First-principles data

## Zr(CN2)2 (C2/m)
r²SCAN+rVV10 results
mean atomic volume: 12.7 A^3/atom

## SnO (tin monoxide) (#14)
r²SCAN, averaged at 300 K results
⟨m_h*⟩: 0.59 mₑ

## CoNi₂ZnN (#123)
r2SCAN results
formation energy from the elements: -0.14 eV/atom

## Y2Te5O13 (P-1)
r²SCAN+rVV10 results
mean atomic volume: 15.1 A^3/atom

## beta-SbO2 (C2/c)
an independent-particle absorption spectrum (r²SCAN, shifted to HSE06's gap) results
birefringence Δn at 589 nm: 0.138
589 nm refractive index: 2.20
calculated absorption onset offset E_onset − E_g: 0.49 eV
experimental value: SbO2 (cervantite, Pna21): refractive index 2 (at 589 nm, single value listed)

## Nd₄Ti₃O₁₂ (#148)
HSE06 results
remark: 4f levels left out
calculated band gap: 4.57 eV

## tetragonal yttrium dicarbide (#139)
PBE results
net spin moment: 0.00 μ_B/atom

## Pb₄As₃ (#166)
r²SCAN+rVV10 results
mean atomic volume: 28.1 A^3/atom

## Ca₂Sc₂Pb₂O (#139)
LDA results
net spin moment: 0.00 μ_B/atom

## (ClO₂)PF₆ (#35)
HSE06 results
calculated smallest valence-to-conduction band separation at the same k-point: 3.81 eV

## Ac(CN2)Cl (P21/m)
HSE06 results
calculated band gap: 5.05 eV

## CsGaTe₂ (#140)
r²SCAN+rVV10 results
remark: without LO-TO splitting
highest optical phonon frequency at Γ: 225 1/cm